Relaxed structures from a DFT study of the aqueous cleavage of the Si-O bond of Si(OH)3-OH by acid hydrolysis with H3O⁺; 4 further explicit waters

They can include metastable forms and fragments. Learned potentials proposed many of the starting structures.

The reactants' complex (15 H, 9 O and 1 Si atoms, charge +1, singlet), relaxed in B3LYP-D4 in a continuum of water:
25
pbc="F F F"
O 1.641 -1.3 0.41
Si 0.168 -1.763 0.914
O -0.607 -2.377 -0.409
O 0.332 -2.838 2.128
O -0.717 -0.553 1.575
O -1.792 1.12 -0.337
O 0.889 1.579 2.397
O -0.782 -0.38 -2.374
O 0.437 2.388 0.018
O 1.581 0.649 -1.515
H 1.72 -0.617 -0.3
H -1.494 -2.751 -0.29
H 0.947 -3.58 2.021
H -1.225 0.025 0.955
H -0.508 2.039 -0.121
H -1.628 0.643 -1.189
H -2.681 1.503 -0.386
H 0.511 2.143 3.09
H 0.303 0.79 2.344
H -0.769 -1.231 -1.883
H -1.104 -0.58 -3.266
H 0.672 2.137 0.993
H 0.998 1.793 -0.591
H 0.81 0.317 -2.041
H 2.296 0.842 -2.142

The products' complex (15 H, 9 O and 1 Si atoms, charge +1, singlet), relaxed in B3LYP-D4 in a continuum of water:
25
pbc="F F F"
O -2.564 0.933 -2.17
Si -1.408 0.29 -1.21
O -0.132 1.298 -1.019
O -2.043 -0.143 0.222
O 0.251 -3.062 -0.461
O -0.179 0.025 2.216
O -0.903 -1.073 -1.975
O 0.196 2.584 1.341
O 2.403 0.251 -0.774
O 1.588 -1.425 0.976
H -2.908 1.815 -1.966
H 1.538 0.657 -1.019
H -1.451 -0.168 1.012
H -0.231 -2.441 -1.057
H 0.012 0.986 2.088
H -0.342 -0.108 3.163
H -0.06 1.848 -0.196
H -0.606 -1.035 -2.897
H -0.436 -3.554 0.016
H -0.464 3.245 1.608
H 1.055 3.025 1.444
H 1.977 -0.778 0.271
H 2.737 -0.166 -1.585
H 1.043 -2.124 0.449
H 0.926 -0.882 1.523

An intermediate (15 H, 9 O and 1 Si atoms, charge +1, singlet), relaxed in B3LYP-D4 in a continuum of water:
25
pbc="F F F"
O -1.639 -2.561 0.976
Si -0.782 -1.28 0.399
O -1.422 0.254 0.46
O 0.699 -1.47 -0.299
O -0.098 -1.064 2.117
O -0.11 1.936 -1.316
O -1.488 -1.494 -1.31
O 1.613 0.729 2.498
O -0.46 -0.067 -3.131
O 2.259 1.714 0.091
H -2.108 -3.115 0.336
H -1.42 0.691 1.326
H 1.474 -1.403 0.277
H 0.136 -1.865 2.615
H 1.444 1.88 -0.441
H -0.693 1.475 -0.67
H -0.505 2.81 -1.459
H -2.452 -1.394 -1.398
H -1.052 -0.947 -2.083
H 0.62 -0.319 2.3
H 1.254 1.447 3.042
H -0.245 0.752 -2.616
H 0.391 -0.413 -3.444
H 1.853 1.144 1.62
H 2.73 2.561 0.109

An intermediate (15 H, 9 O and 1 Si atoms, charge +1, singlet), relaxed in B3LYP-D4 in a continuum of water:
25
pbc="F F F"
O 0.216 -1.318 0.851
Si -1.216 -0.838 0.105
O -1.132 0.539 -0.846
O -2.465 -1.915 -0.057
O -0.513 -1.791 -1.477
O -0.18 2.021 2.415
O 1.744 0.776 1.358
O 1.478 1.443 -1.131
O 1.799 -0.996 -2.388
O -1.793 0.031 1.475
H 0.732 -2.014 0.416
H -1.561 1.306 -0.437
H -3.207 -1.764 0.547
H 0.361 -1.474 -1.883
H -1.149 -1.898 -2.204
H 1.044 1.364 1.865
H -0.196 2.039 3.385
H 1.783 1.146 0.41
H 1.267 -0.108 1.245
H 0.505 1.277 -1.153
H 1.616 2.343 -1.468
H 1.857 -0.064 -2.075
H 1.861 -0.95 -3.354
H -1.986 -0.504 2.26
H -0.861 1.349 2.143
